Calculated properties

Task: estimate the DFT-r2SCAN result for SnS2 (Fd-3m).
Answer: rms displacement along one axis at 298 K (Sn) 0.094 Å and rms displacement along one axis at 298 K (S) 0.096 Å

Q: What does DFT-r2SCAN give for monoclinic SrBa2F8 (C2/m)?
A: The rms displacement along one axis at 298 K (Ba) is 0.097 Å, the rms displacement along one axis at 298 K (Sr) is 0.103 Å and the rms displacement along one axis at 298 K (F) is 0.130 Å.

Task: estimate the r2SCAN+U result for Mn3SiO4F2 (Pnma).
Answer: rms displacement along one axis at 298 K (Mn) 0.085 Å, rms displacement along one axis at 298 K (Si) 0.072 Å, rms displacement along one axis at 298 K (O) 0.088 Å and rms displacement along one axis at 298 K (F) 0.111 Å

Task: estimate the DFT-r2SCAN result for LaScTeO6 (P-31c).
Answer: rms displacement along one axis at 298 K (La) 0.081 Å, rms displacement along one axis at 298 K (Sc) 0.076 Å, rms displacement along one axis at 298 K (Te) 0.063 Å and rms displacement along one axis at 298 K (O) 0.090 Å

Task: estimate the DFT-r2SCAN result for cubic FeEu2H6 (Fm-3m).
Answer: rms displacement along one axis at 298 K (Eu) 0.088 Å, rms displacement along one axis at 298 K (Fe) 0.077 Å and rms displacement along one axis at 298 K (H) 0.149 Å

Q: What does DFT-r2SCAN give for triclinic ScAu3O6 (P-1)?
A: The rms displacement along one axis at 298 K (Au) is 0.069 Å, the rms displacement along one axis at 298 K (Sc) is 0.079 Å and the rms displacement along one axis at 298 K (O) is 0.098 Å.

Task: estimate the r2SCAN+rVV10 result for orthorhombic GaAgLa2Se5 (Cmc21).
Answer: rms displacement along one axis at 298 K (Ag) 0.163 Å, rms displacement along one axis at 298 K (La) 0.099 Å, rms displacement along one axis at 298 K (Ga) 0.102 Å and rms displacement along one axis at 298 K (Se) 0.101 Å

Q: What does DFT-r2SCAN give for orthorhombic Cu3Er2RbS5 (Cmcm)?
A: The rms displacement along one axis at 298 K (Rb) is 0.120 Å, the rms displacement along one axis at 298 K (Er) is 0.083 Å, the rms displacement along one axis at 298 K (Cu) is 0.139 Å and the rms displacement along one axis at 298 K (S) is 0.087 Å.

Task: estimate the DFT-r2SCAN result for scheelite-type VScO4 (I41/a).
Answer: rms displacement along one axis at 298 K (Sc) 0.072 Å, rms displacement along one axis at 298 K (V) 0.067 Å and rms displacement along one axis at 298 K (O) 0.084 Å

Q: What does r2SCAN+rVV10 give for stannite SnCdAg2S4?
A: The rms displacement along one axis at 298 K (Ag) is 0.217 Å, the rms displacement along one axis at 298 K (Cd) is 0.153 Å, the rms displacement along one axis at 298 K (Sn) is 0.117 Å and the rms displacement along one axis at 298 K (S) is 0.148 Å.

Task: estimate the DFT-r2SCAN result for orthorhombic AlAsTe (Pca21).
Answer: rms displacement along one axis at 298 K (Al) 0.098 Å, rms displacement along one axis at 298 K (As) 0.082 Å and rms displacement along one axis at 298 K (Te) 0.081 Å

Q: What does r2SCAN+rVV10 give for elpasolite HoNaCs2Cl6?
A: The rms displacement along one axis at 298 K (Cs) is 0.168 Å, the rms displacement along one axis at 298 K (Na) is 0.127 Å, the rms displacement along one axis at 298 K (Ho) is 0.107 Å and the rms displacement along one axis at 298 K (Cl) is 0.179 Å.

Q: What does DFT-r2SCAN give for PrAlO3 (R-3c)?
A: The rms displacement along one axis at 298 K (Pr) is 0.063 Å, the rms displacement along one axis at 298 K (Al) is 0.055 Å and the rms displacement along one axis at 298 K (O) is 0.073 Å.

Task: estimate the DFT-r2SCAN result for rhombohedral Cr3InMg2S8 (R-3m).
Answer: rms displacement along one axis at 298 K (Mg) 0.094 Å, rms displacement along one axis at 298 K (In) 0.094 Å, rms displacement along one axis at 298 K (Cr) 0.078 Å and rms displacement along one axis at 298 K (S) 0.085 Å

Q: What does r2SCAN+U give for hexagonal NbFeBa2O6 (P63/mmc)?
A: The rms displacement along one axis at 298 K (Ba) is 0.079 Å, the rms displacement along one axis at 298 K (Fe) is 0.069 Å, the rms displacement along one axis at 298 K (Nb) is 0.056 Å and the rms displacement along one axis at 298 K (O) is 0.086 Å.

Task: estimate the DFT-r2SCAN result for FeAsP (P21/c).
Answer: rms displacement along one axis at 298 K (Fe) 0.050 Å, rms displacement along one axis at 298 K (As) 0.056 Å and rms displacement along one axis at 298 K (P) 0.058 Å